| formula | space group | system | functional | remark | electron effective mass [m0] |
|---|---|---|---|---|---|
| tetragonal silver aluminum gallium selenide (Ag2AlGaSe4) | I-4, #82 | -1.6% equibiaxial strain in (001) | GGA-PBEsol | - | 0.08 |
| cubic Sr2NCl | Fd-3m, #227 | - | vdW-DF-cx | - | 0.47 |
| trigonal TlMgSbBr6 | P312, #149 | - | HSE | - | 1.07 |
| tetragonal K2TeI6 | I4/m, #87 | at the lattice parameters of K2TeAt6 | r²SCAN | - | 0.66 |
| monoclinic KNiSbBr2Cl4 | C2, #5 | - | r²SCAN | doubtful | 4.33 |
| orthorhombic CO2 | Pnma, #62 | external pressure of 1.5 GPa | rev-vdW-DF2 | - | 0.85 |
| SAsF3 | Pnma | - | rev-vdW-DF2 | doubtful: it relaxed to a cell whose proportions differ from the given one's by over 8% | 0.82 |
| tetragonal silver aluminum gallium sulfide (Ag2AlGaS4) | I-4, #82 | - | GGA-PBEsol | - | 0.18 |
| Li6PO5Br | F-43m | - | HSE | - | 0.54 |
| orthorhombic gallium aluminum nitride (Ga2Al3N5) | Imm2, #44 | - | AM05 | doubtful | 0.37 |
| orthorhombic cadmium phosphide (CdP2) | Pna21, #33 | external pressure of 4 GPa | r²SCAN | - | 0.49 |
| triclinic C5H4P2O3Se2 | P-1, #2 | external pressure of 2 GPa | DFT-LDA | doubtful | 2.05 |
| orthorhombic SiCl2F3At | Cmce, #64 | external pressure of 0.5 GPa | rVV10 | - | 1.05 |
| LiLa2O3H | Immm | - | GGA-PBEsol | - | 0.62 |
| tetragonal gold indium sulfide (AuInS2) | P42/m, #84 | +0.5% equibiaxial strain in (001) | GGA-PBEsol | doubtful: it relaxed to a cell whose proportions differ from the given one's by over 8% | 0.91 |
| LaSn2TaO6 | Fm-3m | - | r²SCAN | - | 0.29 |
| NaNbO3 | P4mm | +5.4% shear strain between [001] and [110] | TASK | - | 0.54 |
| triclinic C6H12O6Re2S2 | P-1, #2 | external pressure of 2 GPa | rVV10 | doubtful | 2.67 |
| tetragonal Mg3BN3 | P4/mmm, #123 | - | GGA-PBEsol | doubtful: the gap is so narrow that the bands may be inverted | 0.24 |
| monoclinic Y2C3N6 | C2/m, #12 | uniaxial [010] strain of +2%, laterally clamped | GGA-PBEsol | - | 0.79 |
| rhombohedral SrMg2P2O8 | R-3, #148 | at the lattice parameters of SrMg2As2O8 | mBEEF | - | 0.45 |
| monoclinic C10H18 | P21/c, #14 | external pressure of 0.5 GPa | r2SCAN+D3(BJ) | - | 1.59 |
| monoclinic Al2TeS4 | C2/m, #12 | - | rev-vdW-DF2 | - | 0.38 |
| tetragonal copper gallium aluminum sulfide (Cu2GaAlS4) | I-4, #82 | - | WC | - | 0.20 |